{"compound": "amorphous InGaZnO4 (cooled at 270 K/ps)", "system": "O atom (neighbours Ga at 1.86 Å (which has 4 O), In at 2.04 Å (3 O), Zn at 2.06 Å (4 O); 2.55 Å from the defect) at an O vacancy holding one H (charge 0; as H on metal; the missing O was bonded to 2 In, 1 Ga and 1 Zn; nearest metals Ga at 1.8 Å, Zn at 1.8 Å, In at 2.3 Å, In at 3.5 Å and In at 3.6 Å)", "method": "LAK on r2SCAN geometries", "remark": "not checked against measurements; a learned potential made the glass; this form is never the stable one in HSE06", "isotropic ¹⁷O hyperfine coupling [MHz]": -47.3, "principal ¹⁷O hyperfine value (smallest in size) [MHz]": -30.8, "principal ¹⁷O hyperfine value (middle in size) [MHz]": -31.1, "principal ¹⁷O hyperfine value (largest in size) [MHz]": -79.9}